First-principles data

Formula; Space group; Case; Theory; Remark; Result
orthorhombic ordered Mg0.5Cd0.5Te; No. 31; -; PET-OMat-S (machine-learned potential); -; "mean κ_lat (T = 300 K) 4.140 W/m-K; mean phonon thermal conductivity κph at room temperature, excluding phonon-isotope scattering 4.218 W/m-K"
monoclinic Hf-In compound HfIn; No. 11; -; rMS-RPBEl; -; "density of states within about 0.2 eV of the Fermi energy 0.785 states/eV per atom; average vF 4.093 10⁵ m/s"
monoclinic Ti6Al3C2N; No. 8; -; HSE06 hybrid DFT; -; lowest q = 0 optical phonon frequency ν_opt (minus sign if imaginary) 175.0 cm-1
RbKO2; C2/c; -; HSE06 hybrid DFT; -; "distance from potassium to the closest atom in its first coordination shell 2.688 angstrom; maximum first-shell K–neighbour separation r_max 2.885 angstrom"
rhombohedral molybdenum tribromide; No. 167; -; DFT-LDA; "not the ground state; doubtful: a missing or small moment may come from starting with too little spin, or none"; maximum atom-resolved spin moment 0.000 Bohr magnetons
MgP4O8; P-1; -; DFT (PBEsol); -; "Voigt–Reuss–Hill shear modulus 26.06 GPa; Young's modulus E in the Hill approximation 61.48 GPa; polycrystalline Poisson's ratio ν (Hill average) 0.180; longitudinal acoustic velocity (polycrystalline average) 4.943 km/s; transverse elastic wave velocity in the polycrystal 3.089 km/s"
cubic Hf-Rh compound Hf3Rh; No. 225; -; DFT-LDA; without LO-TO splitting; highest optical phonon frequency at Γ 136 cm-1
orthorhombic silicon disulfide; No. 72; -; r2SCAN meta-GGA; -; calculated direct band gap 2.919 eV
orthorhombic CSi3; No. 63; -; DFT-LDA; -; calculated Eg 0.00 eV
trigonal TaSi2C3; No. 156; -; SCAN; -; calculated Eg 0.00 eV
cubic Ni3AgN (nickel silver nitride); No. 221; under biaxial strain of -1.5% in the (001) plane; DFT-LDA; -; "density of states within about 0.2 eV of the Fermi energy 0.991 states/eV per atom; maximum atom-resolved spin moment 0.000 Bohr magnetons; E_strain 6.492 meV atom⁻¹; average in-plane stress (tensile positive) -6.773 GPa"
trigonal HfNi2P2 (hafnium nickel phosphide); No. 164; -; mBEEF; -; heat of formation -0.84 eV per atom
rhombohedral MoV2C2 (molybdenum vanadium carbide); No. 166; same cell size and shape as ZrV2C2; r²SCAN+rVV10+SOC; -; density of states within about 0.2 eV of the Fermi energy 0.815 states/eV per atom
tetragonal CaLaS2 (calcium lanthanum sulfide); No. 123; -; LAK; -; average volume per atom 25.2 Å^3/atom
cubic Ca4Ga6O13 (calcium gallium oxide); No. 217; -; r2SCAN meta-GGA; -; electron band mass 0.42 m0
MgSe2; R-3m; +2.4% biaxial strain in the (0001) plane; AM05; -; average volume per atom 25.7 Å^3/atom
Hg2Zn2STe3; Pm; -; PET-OMat-S (machine-learned potential); without LO-TO splitting; highest optical phonon frequency at Γ 221 cm-1
Heusler FeCo2Sn; Fm-3m; -; HSE06 hybrid DFT; -; bulk modulus 155 GPa
rhombohedral MgZn2In2O6 (magnesium zinc indium oxide); No. 160; under biaxial strain of -2% in the (11-20) plane; r2SCAN meta-GGA; without LO-TO splitting; highest optical phonon frequency at Γ 724 cm-1
rhombohedral ordered AlP0.25As0.5Sb0.25; No. 160; -; r2SCAN meta-GGA; -; electron band mass 0.33 m0
orthorhombic Sr-Ca-Ga compound SrCa2Ga4; No. 71; under biaxial strain of +1.2% in the (001) plane; r²SCAN+D4; -; average volume per atom 26.3 Å^3/atom
orthorhombic YAgSSe; No. 35; -; MACE-MPA-0 (machine-learned potential); without LO-TO splitting; highest optical phonon frequency at Γ 274 cm-1
orthorhombic Nb2NiSi2 (niobium nickel silicide); No. 71; -; DFT (PBEsol); -; heat of formation -0.80 eV per atom
BaAg2Se2; P-3m1; -; vdW-DF2; -; heat of formation -0.96 eV per atom